Simulation summary

| Formula | Space group | Case | Theory | Remark | Electron affinity [eV] |
|---|---|---|---|---|---|
| WMoS3Se | Cm | sheet, 2 layers | DFT-LDA | doubtful | 5.0 |
| CaPb2Te3 (calcium lead telluride) | P-3m1, trigonal | (10-10) facet, film thickness 11.8 Å | r²SCAN | - | 3.9 |
| Pb5CdS6 (lead cadmium sulfide) | P-3m1, trigonal | (10-10) facet, film thickness 10.7 Å | DFT-LDA | - | 4.3 |
| Pb5Sn2Se7 (lead tin selenide) | C2/m, monoclinic | (001) facet, film thickness 9.5 Å | r²SCAN | - | 4.0 |